First-principles data

reaction Hf(NCO)4(g) → Hf(NCO)3(g) + NCO(g)
functional: PBE0-D3(BJ)//ωB97X-D3(BJ)
remark: not checked against measurements
bond dissociation energy D_0: 5.49 eV

SiClF(a) → SiF(a) + Cl(a) on CoSi(100)-Co/Si
functional: RPBE//rev-vdW-DF2
remark: not checked against measurements
Δ_rE for separately adsorbed species: 0.12 eV

ferroelectric LiTaO3 (#161), ruthenium interstitial defect (Ru_i)
functional: r²SCAN with HSE06 band edges
remark: a lower state may be missing; less sure for a partly filled d or f shell; the host's gap is unsure
(+3/+2) triple donor level above the valence band: 2.74 eV
(+3/+2) triple donor level below the conduction band: 2.70 eV

the reaction CHCHCCH* + O* → CHCHCC* + OH* on Ru(10-15)
functional: harmonic transition-state theory on r²SCAN+rVV10//rev-vdW-DF2
remark: the same calculation in rev-vdW-DF2 missed its lab check on barriers
common logarithm of the rate constant of the forward reaction in s⁻¹ per site, at 200 °C and unit coverages: -1.1
common logarithm of the rate constant of the forward reaction in s⁻¹ per site, at 300 °C and unit coverages: 1.4
common logarithm of the rate constant of the forward reaction in s⁻¹ per site, at 400 °C and unit coverages: 3.2
log10 of the reverse rate constant in s⁻¹ at 300 °C, per site at unit coverages: 2.2

gaseous Me2CO⁺, doublet, cation of: acetone
functional: ωB97X-D3(BJ)
energy of zero-point vibrations: 2.240 eV

otherwise H-terminated Si(110), band of the bend of H bonded to two Si (one mode per cell) at the reacting site after the step SiH3* → SiH* + H2(g) (at two bonded surface atoms (Si-SiH3 and Si-H)), 1.3 nm² cell
functional: PBEsol
remark: not checked against measurements; the product may have lower forms
I_IR per cell (E ⊥ surface): 1.8 km/mol

substitutional Si at a top-layer Al site of the Al-terminated RuAl(100) surface
functional: rev-vdW-DF2
Si z-coordinate relative to the top atoms of the clean slab (positive towards vacuum): -0.19 Å
off-site displacement of Si: 0.19 Å
shortest Si–Ru distance: 2.34 Å
shortest Si–Al distance: 2.68 Å
net Bader charge of Si: 0.54 e
largest atomic displacement in the host lattice: 0.05 Å

the reaction NbI5* + Si* → NbI4* + SiI* on Si-terminated NbSi2(10-12)
functional: RPBE//rev-vdW-DF2
remark: this method puts whole depositions too far uphill; the surface itself rearranges; a pose with a barely broken bond is lower
Δ_rE for separately adsorbed species: -1.10 eV